Calculated properties

Compound  Space group  Functional  Mass per unit volume [g cm⁻³]  E_compound − E_competing phases [meV/atom]  E_coh [eV/atom]  Total density of states (TDOS) at E_F [per eV per atom]
Fe₃Nb₅  No. 65  DFT-r2SCAN  8.41  113  5.68  0.84